Computed values

Within r2SCAN+D3(BJ), sulfur [P3221] (biaxially strained by +0.75% in the (0001) plane) is found to have a strain perpendicular to the (0001) plane of -0.069 %.